r²SCAN+rVV10 with HSE06 band edges gives a chromium substitutional on indium in rhombohedral CdIn4As4Se (space group R3m, No. 160) (site 3a: 0 0 0.4) a unpaired electrons (charge +1) of 2 and a unpaired electrons (charge 0) of 3.
r²SCAN with HSE06 band edges predicts that a fluorine substitutional on oxygen in monoclinic ErMoO4Cl (space group C2/m, No. 12) (8j site at (0.2, 0.31, 0.15)) has a unpaired electrons (charge +1) of 0.00 and a unpaired electrons (charge 0) of 1.
r²SCAN with HSE06 band edges predicts that a hydrogen interstitial defect in monoclinic YMo2SbO9 (space group C2/c, No. 15) has a unpaired electrons (charge +1) of 0.00, a unpaired electrons (charge 0) of 1 and a unpaired electrons (charge -1) of 0.00.
r²SCAN with HSE06 band edges predicts that an yttrium substitutional on barium in monoclinic BaPd(SO4)2 (space group C2/m, No. 12) has a unpaired electrons (charge +1) of 0.00 and a unpaired electrons (charge 0) of 1.